Computed values

1. thermal atomic layer deposition of Co on Co(0001) from Co(CO)₃(NO) and (CH₃)₂NNH₂, with Co(CO)₃(NO) dosed first, doses: 10 Pa for 2 s then 100 Pa for 10 s, with 5 s purges: a mean-field microkinetic model on rev-vdW-DF2 (worse than guessing on published processes) (remark: this model missed its lab check; may miss an oxide, with no Hubbard U; the model has no sink for the precursor's carbon, so any that stays limits growth; unlimited, CVD-like growth from an endless supply of gas, with solid CoN (which is unstable to its elements at 300 °C, and so stands for an impure film) favoured) net number of Co atoms deposited per unit area per cycle at 300 °C 34 atoms/nm², net number of Co atoms deposited per unit area per cycle at 400 °C 1900 atoms/nm²